Calculated properties

formula  functional  remark  result
one HCl molecule on free-standing pristine hexagonal bilayer SiO2  r²SCAN+rVV10  r2SCAN+rVV10 missed its lab check on the few such cases measured  energy at the translocation transition state relative to the isolated gas species and membrane 1.36 eV; physisorption binding energy E_b (negative for a bound state) -0.184 eV; intrapore well energy relative to the isolated guest -0.043 eV; activation energy for permeation from the physisorbed state 1.54 eV; activation energy E_a from the in-pore minimum to the highest point of the crossing path 1.40 eV
one Kr atom on suspended graphene with a hexagonal hexavacancy whose 6 edge carbons are substituted with O  RPBE-D3(0) on r²SCAN+rVV10 geometries  r2SCAN+rVV10 missed its lab check on the few such cases measured; partly strain, at r2SCAN+rVV10's lattice constant  energy at the translocation transition state relative to the isolated gas species and membrane 1.00 eV; activation energy for permeation from the physisorbed state 1.12 eV
single NH3 molecule on a free-standing h-BN monolayer with a pore formed by removing one six-membered ring and passivating each of the 6 edge atoms with one H  rev-vdW-DF2 on r²SCAN+rVV10 geometries  r2SCAN+rVV10 missed its lab check on the few such cases measured; the molecule pulls one of the sheet's atoms from its place; one such state, which may not be the lowest  energy relative to the free gas (chemisorbed) -0.36 eV
free-standing graphene sheet with a six-atom vacancy (one ring), N substituted at its 6 edge sites and one Cl2 molecule on top  HSE06-D3(BJ) on r²SCAN+rVV10 geometries  r2SCAN+rVV10 missed its lab check on the few such cases measured; partly strain, at r2SCAN+rVV10's lattice constant  energy at the translocation transition state relative to the isolated gas species and membrane 0.76 eV; activation energy for permeation from the physisorbed state 1.11 eV; activation energy E_a from the in-pore minimum to the highest point of the crossing path 0.46 eV
one He atom on free-standing monolayer 1H-MoS2 with one S vacancy in the upper face  HSE06-D3(BJ) on r²SCAN+rVV10 geometries  r2SCAN+rVV10 missed its lab check on the few such cases measured; partly strain, at r2SCAN+rVV10's lattice constant  energy at the translocation transition state relative to the isolated gas species and membrane 5.13 eV; barrier to pass through the sheet from its physisorption well on the upper side 5.17 eV
one N2 molecule on free-standing monolayer 1H-MoS2 with one S vacancy in the upper face  rev-vdW-DF2 on r²SCAN+rVV10 geometries  r2SCAN+rVV10 missed its lab check on the few such cases measured; one such state, which may not be the lowest  energy relative to the free gas (chemisorbed) 0.291 eV
one Ne atom on free-standing monolayer h-BN with a six-atom hole (one ring) whose 6 rim atoms each carry one H  r²SCAN+rVV10  r2SCAN+rVV10 missed its lab check on the few such cases measured  energy at the translocation transition state relative to the isolated gas species and membrane 0.68 eV; physisorption binding energy E_b (negative for a bound state) -0.064 eV; activation energy for permeation from the physisorbed state 0.74 eV
one Ne atom on free-standing monolayer 1H-MoS2 with O in place of one S of the upper face  RPBE-D3(0) on r²SCAN+rVV10 geometries  r2SCAN+rVV10 missed its lab check on the few such cases measured; bonds of the sheet break open; new bonds form within the sheet; partly strain, at r2SCAN+rVV10's lattice constant  energy at the translocation transition state relative to the isolated gas species and membrane 8.72 eV
one HF molecule on free-standing monolayer 1H-WS2 with two S vacancies, one in each face and as close as they can be  HSE06-D3(BJ) on r²SCAN+rVV10 geometries  r2SCAN+rVV10 missed its lab check on the few such cases measured; one such state, which may not be the lowest  energy relative to the free gas (dissociated and chemisorbed) -0.70 eV
one Ar atom on free-standing monolayer h-BN with a single B vacancy  rev-vdW-DF2 on r²SCAN+rVV10 geometries  r2SCAN+rVV10 missed its lab check on the few such cases measured; partly strain, at r2SCAN+rVV10's lattice constant  energy at the translocation transition state relative to the isolated gas species and membrane 5.12 eV; activation energy for permeation from the physisorbed state 5.22 eV
one Xe atom on free-standing graphene with a six-atom hole (one ring) whose 6 rim atoms are replaced by N  HSE06-D3(BJ) on r²SCAN+rVV10 geometries  r2SCAN+rVV10 missed its lab check on the few such cases measured; partly strain, at r2SCAN+rVV10's lattice constant  energy at the translocation transition state relative to the isolated gas species and membrane 1.97 eV; activation energy for permeation from the physisorbed state 2.25 eV